First-principles data

PBEsol ΔSCF on r²SCAN geometries gives an added N atom (bonded to 1 N at 1.40 Å and 3 Ti at 2.04 to 2.16 Å; in the electrode's outer plane) at interstitial N (in the electrode's outer plane) in a stack of monoclinic HfO2(010) between TiN(001) electrodes with 7.5 more O per nm² (remark: atoms' shifts narrowly missed their lab check; one small model of the interface; includes a wider rearrangement of the stack) a N 1s core-electron binding energy (CEBE) from the Fermi level, with one-line calibration to experiment of 397.59 eV, a N 1s core-level shift (CLS) referenced to the mean binding energy within the electrode in the absence of the defect of 0.30 eV, a N 1s ΔBE (initial-state part, ref. mean BE inside the electrode without the defect) of 0.04 eV and a screening term of ΔBE(N 1s) vs. avg. BE inside the electrode without the defect of 0.26 eV. PBEsol ΔSCF on HSE06 geometries predicts that an added Cl atom (bonded to 1 Ga at 2.22 Å; 0.5 Å into the amorphous Al2O3 from the interface) at a Ga dangling bond (backed by two As and one O) with added Cl (charge 0; 0.2 Å into the GaAs from the interface) in a stack of Al₂O₃ on the Ga-terminated GaAs(001) surface (remark: atoms' shifts narrowly missed their lab check; one small model of the interface) has a Cl 2p3/2 core-level energy below the GaAs valence band maximum, with one-point calibration to experiment of 198.47 eV. optB86b-vdW on r²SCAN geometries predicts that a Re substitutional on Au in gold dialuminide (AuAl₂) (Fm3̄m, no. 225) (remark: not checked against measurements) has a defect formation energy of dissolved Re, chemical potentials fixed by bulk Re and bulk Au of 1.92 eV. PBEsol predicts that diffusion of the pair of substitutional Cl and a vacancy on N sites along the (11-22) twin boundary in WC-type TaN (remark: not checked against measurements) has a migration barrier along [11̄00] of 3.35 eV and a migration barrier along [112̄3̄] of 3.11 eV. rev-vdW-DF2 predicts that the band of the antisymmetric Si-C stretch of CH3 bonded to Si (mixed with the rock of CH3 bonded to Si; the lower in wavenumber of 2 such; one mode per cell) at the reacting site after the step SiMe2(NMe2)2 → SiMe2(NMe2)* + NMe2* on clean (0001) face of α-phase Al₂O₃ (1.4 nm² cell) (remark: other bonds also changed, which the equation doesn't show; the product may have lower forms) has a mean internuclear distance r of the bonds taking part in the stretch of 1.864 Å. ωB97M(2) with measured sublimation enthalpies gives the reaction Cu(acac)2(g) + chd(g) → Cu(s) + Hacac(g) + C6H6(g) + CH3C(CH2)OH(g) + CH2CO(g) (Hacac: acetylacetone (enol), acac: acetylacetonate, chd: 1,3-cyclohexadiene) (remark: the same calculation in ωB97M-V missed its lab check) a reaction enthalpy at 298 K of 0.54 eV. r²SCAN on r²SCAN+rVV10 geometries gives intact adsorbed HNMe2 on amorphous HfO₂ bearing 6.7 fluorine atoms per square nanometer (coverage 0.84 per nm²) (remark: one small patch, and a learned potential made the glass; the surface is metastable, as it has a lower form; a bond of the surface opens) a vacuum level with the adsorbate relative to that of the adsorbate-free surface of -0.71 eV. optB88-vdW//rev-vdW-DF2 predicts that the reaction RhCl3* → RhCl2* + Cl* on Si-terminated MnP-type RhSi(011) (axes b < a < c) precovered with 7.6 Cl per nm² (1.58 nm² cell) (remark: the same calculation in rev-vdW-DF2 missed its lab check on clean surfaces' barriers; the layer rearranges into a higher form than its reference, and a lower one may exist) has a coverage-induced shift of the transition-state energy from its clean-surface value, both relative to the gas phase of 2.08 eV. PBEsol on HSE06 geometries predicts that an Ir substitutional on Si in beta-trisilicon tetranitride (charge 0, spin 1/2, about Cs symmetry, nucleus: N with 2 Si at 1.71 Å and 1 Ir at 1.86 Å, 1.86 Å from the atom with the most spin) has an a_iso(¹⁴N) of 9.74 MHz, a nitrogen-14 anisotropic hyperfine parameter (A∥ − a)/2 of 4.51 MHz, a ¹⁴N nuclear quadrupole coupling constant of 0.61 MHz and a Voronoi spin population of the atom of 0.080 electrons. DD-PBE0 on HSE06 geometries predicts that a Ru substitutional on Si in 4H-carborundum (4H polytype, charge +1, spin 1/2, on the hexagonal site of Si, about C1 symmetry, nucleus: Si with 4 C at 1.88 to 1.91 Å, 3.1 Å from the atom with the most spin) (remark: sensitive to the k-mesh; the isotropic part lacks core polarization) has a ²⁹Si isotropic hyperfine coupling constant of -27.6 MHz and an anisotropic part b of the silicon-29 hyperfine interaction (where A∥ = a + 2b) of -4.20 MHz. r²SCAN with half a core hole predicts that an O atom (neighbours Ga at 1.84 Å (which has 4 O), Ga at 1.93 Å (6 O), Ga at 1.93 Å (5 O); 3.26 Å from the defect) at an O vacancy (charge 0; the missing O was bonded to 1 In and 3 Ga; nearest metals Ga at 1.3 Å, In at 2.2 Å, Ga at 2.4 Å, Ga at 3.0 Å and In at 3.5 Å) in amorphous In-Ga oxide (In:Ga = 1:5) (1 eV broadening, energy scale calibrated to ZnO's measured peak) (remark: not checked against measurements; a learned potential made the glass) has a peak absorption cross section at the oxygen K edge (1st peak out of 4) of 0.84 Mb, a X-ray absorption cross-section σ at the 2nd of 4 O K-edge peaks of 1.18 Mb, an O K-edge XANES peak cross-section (peak 3 of 4) of 1.28 Mb and a photoabsorption cross-section σ at O K-edge peak 4 of 4 of 0.85 Mb. rev-vdW-DF2 gives the band of the skeletal bend at O bonded to Al, C and Ru (mixed with the skeletal bend at Al bonded to C, O and three Ru; rock of CH3 bonded to C; the lower in wavenumber of 2 such; one mode per cell) at the reacting site after the step AlMe2(OiPr) → AlMe(OiPr)* + Me* on clean Ru(0001) surface (1.0 nm² cell) (remark: not checked against measurements; the product may have lower forms) an IR intensity per cell from the dynamic dipole normal to the surface of 2.0 km/mol. r2SCAN gives the N primary knock-on atom (PKA) in gallium mononitride (GaN) (P6₃mc, no. 186) (wurtzite structure, bonded to 4 Ga, 192-atom cell at 0 K, kicked about 3° off the line of one of its bonds, away from that neighbour, 68° from pointing at a bonded neighbour, 107° from the c axis, on a line that passes 1.4 Å from the N atom 4.3 Å ahead, one trajectory after a recoil of 17.2 eV) (remark: not checked against measurements) a stored energy of the relaxed damage of 8.15 eV. RPBE gives migration of interstitial N along the Σ5 (310) symmetric tilt grain boundary about [001] in CsCl-structured NiAl (remark: not checked against measurements) a migration barrier along [001] of 0.49 eV, a migration barrier along [13̄0] of 1.30 eV, an excess migration barrier over bulk for the easiest direction of 0.08 eV and a migration barrier in the easiest direction minus the bulk's, plus the segregation energy of -1.17 eV. transition-state theory on r²SCAN+rVV10 predicts that an Ir adatom on Pt(111) (remark: this method missed its lab check on barriers; the program warned about an electronic state; the prefactor is assumed, and may be tenfold off) has an adatom-surface atom exchange rate per path at 25 °C of 5.6e-08 s⁻¹, an adatom-surface atom exchange rate per path at 100 °C of 0.00052 s⁻¹, an adatom-surface atom exchange rate per path at 250 °C of 17 s⁻¹ and an adatom-surface atom exchange rate per path at 400 °C of 5500 s⁻¹. r2SCAN gives niobium(IV) carbide (NbC) (Fm3̄m, no. 225) (in tension along [100], other stresses relaxed) (remark: past the first instability in r2SCAN) a strain perpendicular to both the pulling direction and [010] at 7.5% axial extension of -1.1 %, a strain perpendicular to both the pulling direction and [010] at 10% axial extension of -1.4 %, a strain perpendicular to both the pulling direction and [010] at 12.5% axial extension of -1.6 %, a strain perpendicular to both the pulling direction and [010] at 15% axial extension of -1.9 %, a strain perpendicular to both the pulling direction and [010] at 17.5% axial extension of -2.2 % and a strain perpendicular to both the pulling direction and [010] at 20% axial extension of -2.4 %. HSE06 predicts that a pair made of an Al substitutional on B and antisite N on the B sublattice in hexagonal boron nitride (at the measured lattice, charge +1, spin 1/2, about C1 symmetry, nucleus: N with 3 B at 1.42 to 1.45 Å, 2.89 Å from the atom with the most spin) has a site-projected net spin of p character (PAW sphere) of 0.021 electrons. r2SCAN gives an O atom (bonded to 3 In and 1 Zn; 3.00 Å from the defect) at interstitial H (charge +1; as a hydroxyl; nearest metals In at 2.5 Å, Ga at 2.5 Å, In at 2.6 Å, In at 2.7 Å and Zn at 2.8 Å) in amorphous 3:1:2 indium-gallium-zinc oxide (remark: not checked against measurements; a learned potential made the glass; without the cell's charged background, about 0.2 eV higher per unit of positive charge; with the core hole its sign may differ) an initial-state oxygen 1s core-electron binding energy minus its mean value in the film without defects of -0.06 eV and an initial-state ΔBE(O 1s) vs. the same atom without the defect of -0.05 eV. r²SCAN+rVV10 gives Be/Hf co-doped rocksalt AlN with 8.33% Be and 8.33% Hf on the cation sites (stress-free, one quasi-random Al40Be4Hf4N48 cell) (remark: not checked against measurements) a unit-cell edge length a of 4.090 Å. r2SCAN gives an Ir monovacancy in Al₃Ir (P6₃/mmc, no. 194) (remark: not checked against measurements; its lowest form is Al vacancy plus Al on Ir's site; a lower path may exist; may depend on the cell's size; may not be converged with the cell's size; uses lower magnetic states in which it wasn't relaxed; the crystal distorts easily, so it may depend on the cell) a pressure derivative of the migration enthalpy, ∂Hm/∂p, for jumps within the basal plane of 4.5 Å3, a Vineyard attempt frequency in the basal plane of 11 THz and a magnitude of the imaginary frequency at the saddle point for basal-plane migration of 3.6 THz. HSE06 predicts that Li on Zn's site next to Si on Zn's site in wurtzite ZnO (P63mc) (in its lowest form at each charge) (remark: not checked against measurements) has a lowest diagonal component of the elastic dipole tensor in its principal axes, for charge state +1 and a Fermi level at the valence band edge (positive if it swells the crystal) of -5.0 eV, an intermediate principal value of the elastic dipole tensor (positive = expansive) for charge state +1, Fermi level at the VBM of -4.0 eV and a P1 in the +1 charge state for EF = Ev (elastic dipole principal values ordered P1 ≥ P2 ≥ P3, positive for dilatation of the crystal) of -3.0 eV. HSE06 on r²SCAN+rVV10 geometries predicts that a free-standing (101) film of 8 cation layers cut from polar orthorhombic (Pca21) ZrO2 (polar axis c, at +1.5% biaxial strain, bare) (remark: not checked against measurements; it may have no barrier to the lower form; only metastable; the k-mesh can miss a band edge) has an E_vac − E_CBM at the positive polar face of 1.97 eV, an electron affinity E_vac − EC on the side with negative bound polarization charge of 3.28 eV and a computed bandgap energy (counting any surface states) of 3.9 eV. ωB97M-V/SMD//B3LYP-D4 gives Ge–Ge scission by F⁻ in aqueous media (germanium modeled as the GeH₂(GeH₃)–GeH₃ cluster) (no further explicit waters, etchant at 1 mol/L, direct path with no adduct) (remark: this method missed its lab check; no saddle was found, so a constrained structure stands in for it; with so few waters the separated reactants lie too high, so the etchant seems too reactive) a Gibbs energy of the transition state relative to the separated reactants (Ge-F forms and Ge-Ge breaks, 25 °C) of 59.2 kJ/mol. r²SCAN+rVV10 predicts that layered hexagonal phase of GaN containing lithium at 4.17% and tantalum at 4.17% of the cation sites, constrained to stay flat (stress-free, one quasi-random Ga44Li2Ta2N48 cell) (remark: the same calculation in HSE06 missed its lab check) has a computed bandgap energy (counting any defect levels) of 1.7 eV. B3LYP-D4/C-PCM predicts that the second transition state in the aqueous cleavage of the Si-N bond of Si(NH2)F2-N(SiH3)2 (a cluster model of silicon nitride) by F⁻ with NH4⁺ (3 further explicit waters, etchant at 1 mol/L, its parts already together, associative path; at this point: H transfer) has a length of the Si–N bond to the leaving group of 1.740 Å and a modulus of the imaginary frequency ωi of 990 1/cm. PBEsol on r²SCAN+rVV10 geometries gives a substrate-free Hf₀.₅Zr₀.₅O₂ film with a thickness of 6 cation layers, cut parallel to the (001) plane of the polar Pca21 crystal (polar axis c, Hf and Zr in alternate planes, 1×2 cell, with 2 × (OH⁻ added on the positive face and H⁺ added on the negative face), doped with 1 Ba for Hf and 1 O vacancy per 53 Å² cell, dopants in the outermost cation layer at the polarization's negative face) (remark: the same calculation in r2SCAN+rVV10 missed its lab check; includes a rearrangement of a face with the dopants in the middle) a barium segregation energy from the film interior, negative if favorable of -2.303 eV per Ba. DD-PBE0 on HSE06 geometries predicts that antisite In on the P sublattice in ZB indium monophosphide (charge 0, spin 1, about C3v symmetry, nucleus: In with 3 P at 2.56 to 2.57 Å and 1 In at 2.65 Å, 2.65 Å from the atom with the most spin) has a Voronoi spin population of the atom of 0.006 electrons. HSE06-D3(BJ)//r²SCAN+rVV10 predicts that the etch step (*Ge)GeH3 + HF(g) → *GeH + GeH3F(g) (HF breaking the last Ge-Ge back bond) on Ge(111), with one H on each top Ge atom (1.25 nm² cell) (remark: its k-points omit Γ, so the gap may be too wide) has an E_LUMO of the reacted slab (E_vac = 0, any gas product removed) of -3.06 eV. RPBE on r²SCAN geometries gives vacancy-mediated Zr diffusion in vanadium aluminium carbide (V₂AlC) (P6₃/mmc, no. 194) (on Al's site, paired with a vacancy of Al) (remark: the same calculation in r2SCAN missed its lab check; an upper bound) a Q at fixed vacancy concentration of 0.79 eV. harmonic transition-state theory on r²SCAN+rVV10//rev-vdW-DF2 gives the decomposition of chemisorbed or physisorbed Hf(NH₃)F to surface-bound Hf(NH₂)F and H on Hf/N-terminated HfN(100) (remark: the same calculation in rev-vdW-DF2 missed its lab check on barriers; the barrier may be too low, as DFT didn't follow the whole path) a log₁₀ of the forward rate constant kf (s⁻¹) at 200 °C of 12.4, a log₁₀ of the forward rate constant kf (s⁻¹) at 300 °C of 12.4, a log₁₀ of the forward rate constant kf (s⁻¹) at 400 °C of 12.4 and a lg(k_rev/s⁻¹) at 300 °C, site-normalised, unit coverages of -6.0. HSE06 gives C on O's site with added H near the interface of amorphous Al2O3 on amorphous InGa3Zn2O8 (1.0 Å into the amorphous InGa3Zn2O8 from interface 1) (remark: one site in one model; a metastable level; the glass itself may hold the carrier; the passivant doesn't stay bonded at the defect; a nearby site is lower; a lower state of another sort isn't counted; includes a wider rearrangement of the stack; an unsure charge correction; this method missed its lab check) a +4/+3 trap level above the valence band edge of amorphous InGa₃Zn₂O₈ of 2.65 eV. rev-vdW-DF2//r²SCAN+rVV10 gives the reaction Si-H* + Ta(OEt)5 → Si-Ta(OEt)4* + EtOH (ligand exchange on a hydrogen-ended surface) on dimerized silicon (100)-(2×1) with one Si–H bond per dimer atom (1.18 nm² cell) (remark: not checked against measurements) a pre-reaction adsorption energy (negative = energetically favorable) of -0.82 eV, an E_rxn (non-interacting reactants to non-interacting products) of 0.32 eV, a pre-desorption reaction energy E_rxn (vs. separated reactants) of -0.17 eV and an energy cost of releasing the product molecule from the surface into the gas phase of 0.49 eV.